DFT results

1. Au2B (space group P63/mmc): r2SCAN (remark: without LO-TO splitting) highest phonon wavenumber at q = 0 (without LO–TO splitting) 386 cm⁻¹
2. KTlPb2Br6 (space group R3), on the lattice of KTlSn2Br6: PBEsol (remark: without LO-TO splitting) highest phonon wavenumber at q = 0 (without LO–TO splitting) 153 cm⁻¹
3. BaSeWO6 (space group P3): PET-OMAD-S+D3(BJ) (machine-learned potential) (remark: without LO-TO splitting) highest phonon wavenumber at q = 0 (without LO–TO splitting) 914 cm⁻¹
4. Y2CoRu3P4 (space group C222), +2% biaxial (001) strain at constant perpendicular cell length: r2SCAN (remark: without LO-TO splitting) highest phonon wavenumber at q = 0 (without LO–TO splitting) 403 cm⁻¹
5. HfIrGa5 (space group P4/mmm): HSE06 (remark: without LO-TO splitting) highest phonon wavenumber at q = 0 (without LO–TO splitting) 250 cm⁻¹
6. Ga5PSb4 (space group Imm2): PBEsol (remark: without LO-TO splitting) highest phonon wavenumber at q = 0 (without LO–TO splitting) 339 cm⁻¹
7. Ta4Mo5 (space group P-3m1): EAM (force field) (remark: without LO-TO splitting) highest phonon wavenumber at q = 0 (without LO–TO splitting) 234 cm⁻¹
8. Si (space group C2/m), +1% strain applied along the [100] axis: r2SCAN (remark: without LO-TO splitting) highest phonon wavenumber at q = 0 (without LO–TO splitting) 541 cm⁻¹ [lab value: unstrained Si (Fd-3m): highest zone-centre phonon = 520 cm⁻¹ (Raman scattering)]